Computed values

Q: What does r²SCAN give for yttrium at the tin position in ordered inverse spinel SnZn2O4 (P4_122)?
A: The Bader charge of the Y atom in charge state +1 is 2.19 e and the Bader charge of the Y atom in charge state -1 is 2.20 e.

Task: estimate the r2SCAN+rVV10 result for a neutral Y atom on Ga's site in GaN(11-20) surface without adsorbates (surface supercell of 1.14 nm²).
Answer: net atomic charge of Y from Bader analysis, top layer 2.03 e, q(Y) from Bader partitioning, layer 2 2.01 e, Bader charge of Y in the third atomic layer 2.00 e, Y Bader charge (4th atomic layer) 2.00 e and Bader charge of Y in layer 5 2.00 e